Calculated properties

Calculations on Ta3NbMo3Pt (space group Pmmm) with DFT (PBEsol) yield a bulk modulus of 248 GPa.
Calculations on Al2B6N5P3 (space group P3m1) with DFT (PBEsol) (remark: without LO-TO splitting) yield a top optical phonon of 1092 cm⁻¹.